Compound & System & Method & Remark & Result \\
\hline
clean (0001) surface of ruthenium & reaction [C2H5O]* + Hf(OtBu)4 → OtBu* + [C2H5O]Hf(OtBu)3 (Hf(OtBu)4 = tetrakis(tert-butoxo)hafnium) at a full inhibitor layer of ethanol (bound by EtOH → C2H5O* + ½ H2; 5.7 per nm²), less one molecule per cell,, 1.57 nm² periodic slab model & r²SCAN+rVV10 & not checked against measurements & reaction energy (from the separated reactants to the adsorbed products) 0.16 eV \\
PH$_{3}$* dissociation to PH$_{2}$* + H* on the NiAl(110) surface exposing both Al and Ni & - & r²SCAN+rVV10//rev-vdW-DF2 & not checked against measurements & reaction energy (each species adsorbed separately) -0.53 eV \\
bare Cu(111) & reaction [C6H6N]* + Hf(MeCp)2Me(OMe) → Me* + [C6H6N]Hf(MeCp)2(OMe) (Hf(MeCp)2Me(OMe) = methoxo(methyl)bis(methylcyclopentadienyl)hafnium) at a full inhibitor layer of aniline (bound by aniline → C6H6N* + ½ H2; 5.4 per nm²), less one molecule per cell,, 1.48 nm² cell & r²SCAN+rVV10 & not checked against measurements; a surface atom is drawn up, over an unknown barrier & reaction energy (from the separated reactants to the adsorbed products) 1.12 eV \\
amorphous hydrogenated silicon carbonitride (a-SiCN:H) containing 39 at.% hydrogen (Si$_{36}$N$_{22}$C$_{28}$H$_{54}$ model) & reaction Si-N + CH3OH → Si-OCH3 + H-N of one molecule with one Si-N bond, minimum over the sampled bonds of this type & r²SCAN on r²SCAN+rVV10 geometries & the same calculation in r2SCAN+rVV10 missed its lab check on reaction energies; the glass is a bond-switching model & reaction energy (from the free gas and the empty glass, negative if favourable) -1.58 eV \\
(001)-(2×1) surface of Si, clean away from the reaction site & reaction I* + H* → HI(g) (recombinative desorption) at the two atoms of one dimer (Si-I and Ge-H), 2.36 nm² simulation cell & HSE06-D3(BJ)//r²SCAN+rVV10 & not checked against measurements & reaction energy (to the separated products) 2.64 eV \\
the reaction CHNH* → CH* + NH* on Si-terminated TaSi2(10-12) & - & optB88-vdW//rev-vdW-DF2 & not checked against measurements; the surface itself rearranges & reaction energy (each species adsorbed separately) -1.36 eV \\
reaction TaCp(CO)4* → Ta(cyclo[CCHCHCHCH])(CO)4* + H* on Al-terminated Al3Ta(110) & - & RPBE//rev-vdW-DF2 & this method puts whole depositions too far uphill & reaction energy (each species adsorbed separately) -0.20 eV \\
the reaction cyclo[CCHCHCHCHCH]* + O* → cyclo[CCCHCHCHCH]* + OH* on Mo(321) & - & r²SCAN+rVV10//rev-vdW-DF2 & not checked against measurements & reaction energy (each species adsorbed separately) 0.19 eV \\
the reaction SiH3SiH2SiH2* → SiH3SiH2* + SiH2* on Si-terminated hexagonal MoSi2(10-11) & - & r²SCAN+rVV10//rev-vdW-DF2 & not checked against measurements; a bond is so stretched that an adsorbate may be little more than its pieces & reaction energy (each species adsorbed separately) -0.73 eV \\
otherwise H-passivated Si(001)-2×1 surface & reaction Cl* + H* → HCl(g) (recombinative desorption) at the two atoms of one dimer (Si-Cl and C-H), 2.36 nm² simulation cell & rev-vdW-DF2//r²SCAN+rVV10 & not checked against measurements & reaction energy (to the separated products) 3.00 eV; reaction energy (to the adsorbed products, before desorption) 2.61 eV; desorption energy of the gaseous product 0.40 eV \\
glassy Si$_{3}$N$_{4}$ & reaction Si-N + NH3 → Si-NH2 + H-N of one molecule with one Si-N bond, attack at the Si of one SiN4 unit, 1.84 Å bond taken as typical, leaving N shared by 3 Si at 102° and 118° to this bond & rev-vdW-DF2 on r²SCAN+rVV10 geometries & the same calculation in r2SCAN+rVV10 missed its lab check on reaction energies; a learned potential made the glass; other bonds change too & reaction energy (from the free gas and the empty glass, negative if favourable) 1.56 eV \\
H elimination from cyclo[CH$_{2}$CH$_{2}$CHCHCH$_{2}$CHCHCH]* to give cyclo[CH$_{2}$CHCHCHCH$_{2}$CHCHCH]* + H* on the Si-terminated (011) face of PtSi (b < a < c) & - & optB88-vdW//rev-vdW-DF2 & not checked against measurements; the surface itself rearranges & reaction energy (each species adsorbed separately) -0.31 eV \\